r2SCAN+rVV10 run on Pb2(BF4)F3 in R-3m finished: formation energy per atom = -2.71 eV per atom
r2SCAN run on orthorhombic Pd3Te in Cmcm, no. 63 finished: formation energy per atom = -0.19 eV per atom
r2SCAN run on CoIr2 in Immm, (013) surface finished: γ_surf = 2.29 J/m2
HSE06 run on Tl2TiO3 in Pnma finished: computed band-gap energy = 2.56 eV